First-principles data

Calculations on BP (F-43m) with Ge on 3.12% of the P sites (1.3×10²¹ cm⁻³) (periodic array of neutral dopants, at the undoped r2SCAN lattice, no spin-orbit coupling) with HSE06 on r2SCAN geometries (remark: not checked against measurements) yield a hole Fermi energy measured down from the top of the valence band of 0.336 eV and a depth of EF below the CB edge of 2.138 eV.